DFT results

formula; symmetry; case; method; remark; max. atomic spin moment ms [μ_B]
Ru2Ir9Co intermetallic; #123; biaxially strained by +1.2% in the (001) plane; r²SCAN; doubtful; 2.143